Relaxed structures from a DFT study of interstitial Ni at the Ga core of the Lomer edge dislocation in GaP (F-43m)

They can include metastable forms and reference structures, such as a clean host or a free molecule. Learned potentials proposed many of the starting structures, and made any amorphous part.

The defect in the dipole's cell (Ga280NiP280, charge +2, net moment 2 μB), relaxed in r2SCAN:
561
Lattice="19.1433 -19.3605 -1.9294 19.1434 19.3605 1.9258 0 0 15.4207" pbc="T T T"
Ga 19.162 -17.301 -0.002
P 17.361 -15.866 -0.003
P 21.177 -15.916 -0.003
Ga 19.658 -11.773 -0.002
Ga 23.494 -11.804 -0.002
Ga 15.911 -11.672 -0.002
Ga 12.147 -11.508 -0.002
P 25.49 -10.452 -0.001
P 21.595 -10.39 -0.003
P 10.207 -10.254 -0.002
P 14.078 -10.261 -0.002
P 17.822 -10.337 -0.002
Ga 8.291 -6.409 -0.006
Ga 12.126 -6.425 -0.006
Ga 15.894 -6.323 -0.001
Ga 19.615 -6.236 -0.001
Ga 23.463 -6.212 -0.003
Ga 27.385 -6.124 -0.003
Ga 31.323 -6.123 -0.003
P 10.221 -5.151 -0.002
P 6.455 -5.022 -0.001
P 13.966 -5.04 0.002
P 17.679 -4.856 0.002
P 21.482 -4.833 -0.002
P 25.362 -4.771 -0.003
P 33.346 -4.77 -0.003
P 29.354 -4.655 -0.003
Ga 8.918 -1.2 0.02
Ga 5.289 -0.794 0.002
Ga 15.182 -0.846 0.022
Ga 1.452 -0.716 0
Ga 18.981 -0.727 -0.003
Ga 22.847 -0.673 -0.003
Ga 35.863 -0.67 -0.004
Ga 26.789 -0.575 -0.003
Ga 31.917 -0.574 -0.004
P 13.079 0.474 0.046
Ga 11.331 -1.161 0.113
P 18.781 -18.645 1.925
Ga 21.393 -14.551 1.925
Ga 17.582 -14.507 1.925
P 23.404 -13.2 1.925
P 19.541 -13.138 1.925
P 15.835 -12.993 1.925
Ga 10.207 -8.966 1.925
Ga 14.072 -8.97 1.924
Ga 17.832 -9.001 1.926
Ga 21.607 -9.003 1.926
Ga 25.489 -9.022 1.926
Ga 29.352 -9.026 1.926
P 8.278 -7.696 1.923
P 12.142 -7.704 1.925
P 15.951 -7.629 1.928
P 19.698 -7.597 1.927
P 23.535 -7.614 1.925
P 27.42 -7.561 1.925
Ga 10.195 -3.885 1.93
Ga 6.551 -3.724 1.933
Ga 13.864 -3.728 1.922
Ga 17.503 -3.508 1.933
Ga 21.305 -3.459 1.925
Ga 25.234 -3.373 1.924
Ga 33.476 -3.372 1.924
Ga 29.355 -3.222 1.924
P 8.436 -2.441 1.944
P 4.904 -2.13 1.93
P 19.302 -2.071 1.928
P 23.155 -2.033 1.925
P 35.553 -2.032 1.923
P 27.158 -1.926 1.924
P 31.549 -1.926 1.924
Ga 7.831 1.839 1.935
Ga 3.872 2.015 1.929
Ga 16.535 2.007 1.927
Ga 20.394 2.058 1.925
Ga 24.178 2.119 1.925
Ga 34.524 2.12 1.923
Ga 27.7 2.577 1.924
Ga 31 2.577 1.924
P 10.188 3.005 1.922
P 5.978 3.339 1.928
P 14.415 3.321 1.916
P 18.372 3.439 1.925
P 22.194 3.495 1.925
P 25.758 3.774 1.924
P 32.942 3.774 1.924
P 29.35 4.123 1.924
Ga 8.265 7.432 1.933
Ga 12.144 7.433 1.932
Ga 16.059 7.554 1.927
Ga 19.899 7.586 1.925
Ga 23.649 7.693 1.924
Ga 27.411 7.853 1.924
P 10.206 8.889 1.928
P 14.066 8.907 1.927
P 17.961 8.966 1.925
P 21.735 9.023 1.924
P 25.482 9.104 1.924
Ga 23.676 13.048 1.924
Ga 19.956 13.134 1.926
Ga 16.104 13.152 1.926
P 18.085 14.532 1.925
P 21.893 14.517 1.926
P 11.977 -2.443 1.955
P 15.53 -2.157 1.95
Ga 12.496 1.889 1.96
P 12.985 0.515 3.847
Ga 25.488 10.398 3.849
Ga 19.164 -17.301 3.852
P 17.362 -15.866 3.852
P 21.179 -15.918 3.852
Ga 19.658 -11.773 3.853
Ga 23.495 -11.804 3.852
Ga 15.909 -11.671 3.852
Ga 12.146 -11.507 3.853
P 25.493 -10.456 3.852
P 21.596 -10.391 3.852
P 10.207 -10.252 3.853
P 14.077 -10.26 3.852
P 17.821 -10.337 3.853
Ga 8.288 -6.411 3.852
Ga 12.122 -6.419 3.853
Ga 15.882 -6.313 3.853
Ga 19.61 -6.232 3.855
Ga 23.46 -6.211 3.852
Ga 27.384 -6.123 3.852
Ga 31.323 -6.123 3.851
P 10.212 -5.161 3.857
P 6.45 -5.027 3.858
P 13.958 -5.026 3.856
P 17.672 -4.852 3.86
P 21.478 -4.831 3.853
P 25.36 -4.77 3.852
P 33.345 -4.77 3.851
P 29.353 -4.655 3.852
Ga 8.979 -1.184 3.861
Ga 11.4 -1.171 3.869
Ga 5.305 -0.791 3.856
Ga 15.103 -0.79 3.856
Ga 1.457 -0.715 3.855
Ga 18.96 -0.718 3.853
Ga 22.84 -0.671 3.852
Ga 35.865 -0.669 3.851
Ga 26.787 -0.575 3.852
Ga 31.918 -0.574 3.851
P 7.413 0.516 3.857
P 3.51 0.669 3.855
P 16.901 0.665 3.853
P 20.776 0.714 3.853
P 24.66 0.788 3.852
P 34.042 0.788 3.851
P 28.231 1.297 3.851
P 30.47 1.297 3.851
Ga 10.204 4.472 3.863
Ga 6.147 4.721 3.857
Ga 14.253 4.716 3.855
Ga 18.161 4.806 3.853
Ga 21.977 4.854 3.853
Ga 25.659 5.094 3.852
Ga 33.042 5.093 3.851
Ga 29.35 5.368 3.851
P 8.244 5.975 3.854
P 12.165 5.975 3.853
P 16.147 6.15 3.851
P 20.014 6.219 3.852
P 23.723 6.37 3.852
P 27.418 6.574 3.852
P 31.283 6.574 3.851
Ga 14.073 10.34 3.855
Ga 17.953 10.357 3.854
Ga 21.729 10.361 3.852
P 16.026 11.747 3.854
P 23.608 11.736 3.852
P 12.141 11.799 3.854
P 19.862 11.765 3.853
Ga 18.264 15.907 3.853
Ga 22.076 15.872 3.854
P 20.265 17.296 3.853
P 18.781 -18.646 5.78
Ga 21.393 -14.551 5.779
Ga 17.581 -14.507 5.78
P 23.404 -13.2 5.778
P 19.541 -13.139 5.779
P 15.834 -12.993 5.78
Ga 10.206 -8.965 5.781
Ga 14.072 -8.971 5.78
Ga 17.829 -8.999 5.78
Ga 21.608 -9.004 5.779
Ga 25.489 -9.022 5.777
Ga 29.352 -9.026 5.777
P 8.276 -7.699 5.781
P 12.143 -7.705 5.781
P 15.949 -7.626 5.78
P 19.699 -7.599 5.779
P 23.535 -7.614 5.779
P 27.419 -7.561 5.778
Ga 10.202 -3.878 5.781
Ga 6.562 -3.716 5.782
Ga 13.844 -3.712 5.78
Ga 17.48 -3.488 5.78
Ga 21.298 -3.457 5.78
Ga 25.231 -3.373 5.779
Ga 33.476 -3.372 5.779
Ga 29.354 -3.222 5.779
P 8.444 -2.432 5.781
P 11.964 -2.428 5.781
P 4.907 -2.13 5.782
P 15.502 -2.129 5.78
P 19.293 -2.067 5.78
P 23.15 -2.033 5.78
P 35.553 -2.032 5.778
P 27.156 -1.926 5.779
P 31.549 -1.926 5.779
Ga 7.846 1.839 5.781
Ga 12.539 1.849 5.781
Ga 3.877 2.015 5.782
Ga 16.532 2.014 5.78
Ga 20.394 2.06 5.78
Ga 24.178 2.12 5.78
Ga 34.524 2.12 5.778
Ga 27.701 2.577 5.779
Ga 31 2.576 5.779
P 10.203 2.99 5.781
P 5.984 3.334 5.781
P 14.42 3.326 5.781
P 18.374 3.439 5.78
P 22.195 3.495 5.78
P 25.758 3.774 5.779
P 32.943 3.773 5.779
P 29.35 4.124 5.779
Ga 8.269 7.424 5.781
Ga 12.145 7.426 5.781
Ga 16.057 7.55 5.781
Ga 19.899 7.586 5.78
Ga 23.65 7.694 5.779
Ga 27.411 7.855 5.779
P 10.207 8.886 5.781
P 14.065 8.904 5.781
P 17.96 8.964 5.781
P 21.735 9.023 5.779
P 25.483 9.107 5.778
Ga 23.674 13.046 5.782
Ga 19.955 13.134 5.781
Ga 16.104 13.152 5.781
P 18.084 14.532 5.781
P 21.891 14.517 5.781
Ga 19.162 -17.301 7.707
P 17.361 -15.866 7.707
P 21.177 -15.916 7.706
Ga 19.658 -11.773 7.706
Ga 23.494 -11.805 7.705
Ga 15.909 -11.671 7.708
Ga 12.146 -11.507 7.708
P 25.49 -10.453 7.705
P 21.595 -10.391 7.706
P 10.207 -10.252 7.708
P 14.077 -10.259 7.708
P 17.821 -10.337 7.706
Ga 8.289 -6.411 7.709
Ga 12.123 -6.419 7.708
Ga 15.882 -6.313 7.707
Ga 19.61 -6.233 7.704
Ga 23.46 -6.211 7.706
Ga 27.384 -6.124 7.706
Ga 31.323 -6.123 7.706
P 10.212 -5.16 7.705
P 6.45 -5.028 7.705
P 13.958 -5.026 7.705
P 17.672 -4.853 7.699
P 21.478 -4.831 7.706
P 25.361 -4.771 7.706
P 33.345 -4.77 7.706
P 29.353 -4.655 7.706
Ga 8.98 -1.184 7.702
Ga 11.4 -1.17 7.692
Ga 5.305 -0.791 7.707
Ga 15.103 -0.79 7.705
Ga 1.457 -0.715 7.709
Ga 18.96 -0.718 7.707
Ga 22.84 -0.671 7.707
Ga 35.865 -0.669 7.706
Ga 26.787 -0.575 7.707
Ga 31.918 -0.574 7.706
P 7.413 0.516 7.706
P 12.986 0.515 7.715
P 3.51 0.669 7.709
P 16.901 0.665 7.707
P 20.776 0.714 7.707
P 24.66 0.787 7.707
P 34.042 0.787 7.706
P 28.231 1.297 7.706
P 30.47 1.297 7.707
Ga 10.204 4.472 7.699
Ga 6.147 4.721 7.706
Ga 14.253 4.716 7.707
Ga 18.162 4.807 7.707
Ga 21.977 4.855 7.707
Ga 25.659 5.095 7.707
Ga 33.041 5.094 7.706
Ga 29.35 5.369 7.707
P 8.244 5.974 7.708
P 12.165 5.975 7.708
P 16.147 6.15 7.712
P 20.014 6.219 7.708
P 23.723 6.371 7.707
P 27.418 6.575 7.707
P 31.283 6.575 7.706
Ga 14.072 10.34 7.707
Ga 17.953 10.357 7.708
Ga 21.727 10.36 7.708
Ga 25.487 10.396 7.707
P 16.026 11.747 7.708
P 23.605 11.732 7.708
P 12.141 11.799 7.708
P 19.861 11.765 7.708
Ga 18.264 15.907 7.708
Ga 22.079 15.873 7.708
P 20.266 17.296 7.707
P 18.779 -18.645 9.635
Ga 21.392 -14.551 9.634
Ga 17.581 -14.507 9.634
P 23.402 -13.199 9.634
P 19.54 -13.138 9.634
P 15.835 -12.993 9.635
Ga 10.207 -8.966 9.636
Ga 14.072 -8.97 9.636
Ga 17.832 -9.002 9.634
Ga 21.607 -9.004 9.633
Ga 25.489 -9.022 9.633
Ga 29.351 -9.025 9.633
P 8.278 -7.695 9.639
P 12.142 -7.704 9.636
P 15.951 -7.629 9.632
P 19.698 -7.598 9.632
P 23.535 -7.614 9.633
P 27.419 -7.561 9.634
Ga 10.196 -3.884 9.632
Ga 6.552 -3.724 9.63
Ga 13.864 -3.728 9.638
Ga 17.504 -3.508 9.626
Ga 21.306 -3.46 9.634
Ga 25.234 -3.374 9.634
Ga 33.476 -3.372 9.634
Ga 29.355 -3.223 9.634
P 8.436 -2.441 9.619
P 11.978 -2.442 9.605
P 15.531 -2.158 9.609
P 4.904 -2.13 9.634
P 19.303 -2.071 9.632
P 23.155 -2.033 9.634
P 35.553 -2.032 9.633
P 27.158 -1.926 9.634
P 31.549 -1.926 9.634
Ga 7.831 1.839 9.627
Ga 12.497 1.888 9.604
Ga 3.872 2.015 9.634
Ga 16.535 2.007 9.633
Ga 20.395 2.058 9.635
Ga 24.178 2.119 9.635
Ga 34.524 2.12 9.633
Ga 27.701 2.577 9.634
Ga 31 2.577 9.634
P 10.189 3.005 9.64
P 5.978 3.338 9.634
P 14.416 3.321 9.646
P 18.373 3.439 9.636
P 22.195 3.495 9.635
P 25.758 3.774 9.634
P 32.942 3.774 9.634
P 29.35 4.123 9.634
Ga 8.265 7.431 9.63
Ga 12.144 7.433 9.63
Ga 16.059 7.554 9.635
Ga 19.899 7.586 9.636
Ga 23.65 7.694 9.635
Ga 27.411 7.855 9.634
P 10.206 8.889 9.634
P 14.066 8.907 9.635
P 17.961 8.966 9.637
P 21.735 9.023 9.636
P 25.483 9.107 9.636
Ga 23.674 13.046 9.633
Ga 19.955 13.134 9.635
Ga 16.104 13.152 9.635
P 18.084 14.532 9.635
P 21.891 14.517 9.635
Ga 11.33 -1.165 11.449
Ga 8.918 -1.2 11.543
Ga 15.182 -0.847 11.538
P 13.078 0.472 11.515
Ga 10.193 4.509 11.546
Ga 19.16 -17.301 11.563
P 17.36 -15.865 11.562
P 21.174 -15.915 11.562
Ga 19.658 -11.773 11.562
Ga 23.494 -11.804 11.562
Ga 15.91 -11.672 11.563
Ga 12.147 -11.508 11.563
P 25.49 -10.452 11.562
P 21.595 -10.39 11.561
P 10.207 -10.254 11.563
P 14.078 -10.261 11.562
P 17.822 -10.337 11.562
Ga 8.291 -6.408 11.568
Ga 12.126 -6.425 11.567
Ga 15.894 -6.323 11.561
Ga 19.615 -6.236 11.56
Ga 23.463 -6.212 11.562
Ga 27.385 -6.124 11.562
Ga 31.323 -6.123 11.562
P 10.221 -5.15 11.565
P 6.455 -5.022 11.564
P 13.967 -5.04 11.558
P 17.679 -4.856 11.558
P 21.482 -4.833 11.561
P 25.362 -4.771 11.562
P 33.345 -4.77 11.562
P 29.354 -4.655 11.562
Ga 5.29 -0.794 11.561
Ga 1.452 -0.716 11.564
Ga 18.982 -0.727 11.562
Ga 22.847 -0.673 11.562
Ga 35.863 -0.67 11.561
Ga 26.789 -0.575 11.562
Ga 31.917 -0.574 11.561
P 7.395 0.526 11.558
P 3.502 0.671 11.563
P 16.927 0.659 11.559
P 20.786 0.715 11.562
P 24.664 0.788 11.562
P 34.041 0.788 11.561
P 28.231 1.298 11.562
P 30.471 1.297 11.562
Ga 6.143 4.723 11.56
Ga 14.248 4.731 11.557
Ga 18.159 4.805 11.563
Ga 21.975 4.854 11.563
Ga 25.658 5.094 11.562
Ga 33.041 5.093 11.561
Ga 29.35 5.368 11.562
P 8.233 5.989 11.559
P 12.162 5.988 11.561
P 16.147 6.154 11.566
P 20.012 6.218 11.564
P 23.722 6.37 11.562
P 27.417 6.574 11.561
P 31.283 6.574 11.561
Ga 14.072 10.341 11.562
Ga 17.954 10.359 11.563
Ga 21.729 10.362 11.563
Ga 25.489 10.398 11.565
P 16.026 11.747 11.563
P 23.608 11.736 11.563
P 12.141 11.8 11.563
P 19.863 11.766 11.563
Ga 18.264 15.906 11.563
Ga 22.076 15.872 11.562
P 20.265 17.296 11.562
P 18.779 -18.645 13.491
Ga 21.391 -14.551 13.491
Ga 17.581 -14.507 13.49
P 23.401 -13.198 13.49
P 19.54 -13.138 13.49
P 15.835 -12.993 13.491
Ga 10.207 -8.969 13.491
Ga 14.075 -8.974 13.491
Ga 17.834 -9.003 13.49
Ga 21.608 -9.004 13.49
Ga 25.489 -9.022 13.491
Ga 29.352 -9.025 13.491
P 8.278 -7.699 13.491
P 12.144 -7.711 13.491
P 15.954 -7.631 13.49
P 19.7 -7.598 13.49
P 23.536 -7.614 13.49
P 27.42 -7.561 13.49
Ga 10.148 -3.878 13.492
Ga 6.548 -3.72 13.492
Ga 13.887 -3.749 13.49
Ga 17.508 -3.515 13.49
Ga 21.309 -3.462 13.49
Ga 25.236 -3.374 13.49
Ga 33.475 -3.372 13.489
Ga 29.356 -3.223 13.49
P 11.982 -2.462 13.489
P 8.426 -2.411 13.492
P 15.538 -2.159 13.49
P 4.9 -2.127 13.492
P 19.306 -2.075 13.49
P 23.157 -2.034 13.49
P 35.552 -2.032 13.489
P 27.159 -1.927 13.49
P 31.549 -1.926 13.489
Ni 12.518 -0.327 13.49
Ga 7.81 1.832 13.492
Ga 3.867 2.014 13.492
Ga 12.424 2.035 13.495
Ga 16.535 1.987 13.49
Ga 20.392 2.057 13.49
Ga 24.177 2.119 13.49
Ga 34.523 2.12 13.488
Ga 27.7 2.576 13.489
Ga 31 2.577 13.489
P 10.154 3.06 13.492
P 5.972 3.342 13.492
P 14.406 3.327 13.491
P 18.363 3.435 13.491
P 22.192 3.495 13.49
P 25.757 3.774 13.489
P 32.942 3.774 13.489
P 29.349 4.123 13.489
Ga 8.265 7.433 13.491
Ga 12.143 7.436 13.491
Ga 16.059 7.557 13.491
Ga 19.899 7.587 13.491
Ga 23.649 7.693 13.49
Ga 27.411 7.853 13.489
P 10.205 8.891 13.491
P 14.065 8.908 13.491
P 17.961 8.968 13.491
P 21.735 9.023 13.491
P 25.482 9.104 13.49
Ga 23.677 13.048 13.491
Ga 19.956 13.134 13.491
Ga 16.104 13.152 13.491
P 18.085 14.532 13.491
P 21.893 14.517 13.49
P 7.395 0.526 15.426
P 3.502 0.671 15.421
P 16.927 0.66 15.422
P 20.786 0.715 15.418
P 24.664 0.788 15.418
P 34.041 0.788 15.416
P 28.231 1.298 15.417
P 30.471 1.297 15.417
Ga 10.192 4.509 15.437
Ga 6.143 4.723 15.423
Ga 14.248 4.73 15.426
Ga 18.159 4.806 15.418
Ga 21.975 4.854 15.418
Ga 25.658 5.094 15.417
Ga 33.042 5.093 15.417
Ga 29.35 5.368 15.417
P 8.233 5.989 15.424
P 12.162 5.988 15.421
P 16.146 6.154 15.417
P 20.012 6.218 15.417
P 23.722 6.369 15.417
P 27.417 6.574 15.417
P 31.283 6.574 15.417
Ga 14.072 10.341 15.42
Ga 17.954 10.359 15.419
Ga 21.729 10.362 15.418
Ga 25.487 10.396 15.417
P 16.026 11.748 15.419
P 23.608 11.735 15.418
P 12.141 11.8 15.419
P 19.863 11.766 15.418
Ga 18.263 15.906 15.418
Ga 22.074 15.871 15.418
P 20.263 17.296 15.418
